ordered NaBeAs₀.₅Sb₀.₅ [P6̄m2] / PET-MAD-S 1.6 (machine-learned potential) / lowest zone-center optical phonon frequency (negative if imaginary) 55.67 1/cm
L10 MnGa [P4/mmm] / PET-OMat-S (machine-learned potential) / lowest zone-center optical phonon frequency (negative if imaginary) 185.4 1/cm
ordered ZnSe₀.₅Te₀.₅ [P3m1], at 4 gigapascals / GGA-PBEsol / lowest zone-center optical phonon frequency (negative if imaginary) 36.80 1/cm
LiPtGa₂ [Fm3̄m] / GGA-PBEsol / lowest zone-center optical phonon frequency (negative if imaginary) 136.6 1/cm
AlBNP [R3m] / PBE+D3(BJ) / lowest zone-center optical phonon frequency (negative if imaginary) 198.1 1/cm / average high-frequency dielectric constant 7.155
NiAg₁₁Sn₃Sb [Pm] / MACE-MPA-0 (machine-learned potential) / lowest zone-center optical phonon frequency (negative if imaginary) 33.09 1/cm
cubic BN, ε_[110] = +2.4%, uniaxial / r²SCAN / lowest zone-center optical phonon frequency (negative if imaginary) 977.0 1/cm / average high-frequency dielectric constant 4.482; vs lab value: unstrained BN (cubic, F-43m): electronic permittivity 4.5 (300 K)
K₄Sb₃Br₃ [Cm] / PET-OMAD-S (machine-learned potential) / lowest zone-center optical phonon frequency (negative if imaginary) -30.72 1/cm
InAlO₃ [R3m], ε_[0001] = +1.6%, uniaxial / SevenNet-l3i5+D3(BJ) (machine-learned potential) / lowest zone-center optical phonon frequency (negative if imaginary) 171.8 1/cm
CrTiNbN₃ [P3m1] / PET-OMat-S (machine-learned potential) / lowest zone-center optical phonon frequency (negative if imaginary) 89.34 1/cm
ordered Cd₀.₅Zn₀.₅S₀.₇₅Se₀.₂₅ [P3m1], under biaxial strain of +0.5% in the (0001) plane / GGA-PBEsol / lowest zone-center optical phonon frequency (negative if imaginary) 20.97 1/cm
AgCrSSe [R3m] / PET-OMat-S (machine-learned potential) / lowest zone-center optical phonon frequency (negative if imaginary) 35.54 1/cm
hexagonal LaBr₃, under biaxial strain of -2.4% in the (0001) plane / GGA-PBEsol / lowest zone-center optical phonon frequency (negative if imaginary) 73.36 1/cm / average high-frequency dielectric constant 4.748 / direction-averaged n(0) 2.179 / birefringence Δn (ne − no) 0.097; vs lab value: LaBr3 (P63/m): refractive index 2.05 (Ce-doped)
L12 PdPt₃ / PET-OMat-S (machine-learned potential) / lowest zone-center optical phonon frequency (negative if imaginary) 114.2 1/cm
WSeO₆ [P4mm] / MACE-MPA-0 (machine-learned potential) / lowest zone-center optical phonon frequency (negative if imaginary) -134.7 1/cm
B2TaNbO8 [I-4m2] / MACE-MPA-0 (machine-learned potential) / lowest zone-center optical phonon frequency (negative if imaginary) 171.4 1/cm
HfNb₃O₈ [Immm] / MACE-MPA-0 (machine-learned potential) / lowest zone-center optical phonon frequency (negative if imaginary) 69.12 1/cm
ordered Hg₀.₅Zn₀.₅S [R3m] / PET-OMAD-S (machine-learned potential) / lowest zone-center optical phonon frequency (negative if imaginary) 39.56 1/cm
spinel MnCr₂S₄ [Fd3̄m] / GGA-PBEsol (remark: not the ground state) / lowest zone-center optical phonon frequency (negative if imaginary) 125.5 1/cm
ScAlO₃ [C2/m], +1.6% biaxial strain in (001), no Poisson relaxation / GGA-PBEsol / lowest zone-center optical phonon frequency (negative if imaginary) 111.2 1/cm / average high-frequency dielectric constant 3.814 / direction-averaged n(0) 1.953
wurtzite AlN [P63mc], +3% uniaxial strain along [11-20], other dimensions held / GGA-PBEsol / lowest zone-center optical phonon frequency (negative if imaginary) 235.8 1/cm / average high-frequency dielectric constant 4.629 / direction-averaged n(0) 2.151; vs lab value: unstrained AlN (P63mc): electronic permittivity 4.6; unstrained AlN (wurtzite, P63mc): refractive index 2.15 (300 K, infrared)
Y₃InAlN₅ [Cm] / PET-OMat-S (machine-learned potential) / lowest zone-center optical phonon frequency (negative if imaginary) -268.1 1/cm
ordered Cd₀.₅Mg₀.₅S₀.₅Se₀.₅ [P3m1], under biaxial strain of +1.5% in the (0001) plane / GGA-PBE / lowest zone-center optical phonon frequency (negative if imaginary) 49.64 1/cm / average high-frequency dielectric constant 5.339 / direction-averaged n(0) 2.311
theta-Al₂O₃, ε_[010] = +0.5%, uniaxial / rigid-ion Morse (force field) / lowest zone-center optical phonon frequency (negative if imaginary) 179.0 1/cm
K₂ZrWSe₆ [P4/mmm] / PET-MAD-S 1.6 (machine-learned potential) / lowest zone-center optical phonon frequency (negative if imaginary) -114.4 1/cm
Pb3HgSTe3 [P3m1] / PET-OMat-S (machine-learned potential) / lowest zone-center optical phonon frequency (negative if imaginary) 16.11 1/cm
ordered Sn₀.₃₇₅Si₀.₆₂₅ [Cmm2] / GFN1-xTB (tight binding) / lowest zone-center optical phonon frequency (negative if imaginary) 36.66 1/cm
Li₃TaNb₂O₉ [Cm] / MACE-MPA-0+D3(BJ) (machine-learned potential) / lowest zone-center optical phonon frequency (negative if imaginary) 26.61 1/cm
Li₂TaSbO₆ [R3] / GGA-PBE / lowest zone-center optical phonon frequency (negative if imaginary) 155.7 1/cm / average high-frequency dielectric constant 4.645 / direction-averaged n(0) 2.155 / birefringence Δn (ne − no) 0.057
CrPtAs [P6̄2m] / SevenNet-0 (machine-learned potential) / lowest zone-center optical phonon frequency (negative if imaginary) -48.98 1/cm
ordered GaP₀.₅As₀.₂₅Sb₀.₂₅ [P4̄2m] / GGA-PBE / lowest zone-center optical phonon frequency (negative if imaginary) 71.28 1/cm
ordered Sn₀.₅Ge₀.₅ [P6₃mc], under biaxial strain of +1.2% in the (112̄0) plane / GFN1-xTB (tight binding) / lowest zone-center optical phonon frequency (negative if imaginary) 30.11 1/cm